Calculated properties

bare Si(111), with adatoms and rest atoms (2×2), surface Si atom (bonded to 3 Si, and to Hf of the adsorbate; 1.1 Å below the adsorbate-free surface's top heavy atom) beside reacted HfCl4 (split into Cl3Hf (on Si) and Cl (on Si)), coverage 0.65 × 10¹⁴ cm⁻² by r²SCAN+rVV10 (remark: the real surface's full reconstruction is left out; other products may be lower) → smallest bond length d(Si–Si) 2.40 Å, Si-Si bond length (max) 2.41 Å, Si–Hf bond length to the adsorbate 2.83 Å
clean C54-TiSi$_2$(001) slab, surface Si atom (bonded to 3 Si and 4 Ti, and to O of the adsorbate; level with the adsorbate-free surface's top heavy atom) beside intact adsorbed EtCOOH, coverage 0.64 × 10¹⁴ cm⁻² by r²SCAN+rVV10 (remark: the thin slab distorts; the surface is metastable, as it has a lower form; a bond of the surface opens) → smallest bond length d(Si–Si) 2.51 Å, Si-Si bond length (max) 2.62 Å, shortest Si–Ti bond length 2.58 Å, largest bonded Si–Ti distance 2.97 Å, Si–O bond length to the adsorbate 1.82 Å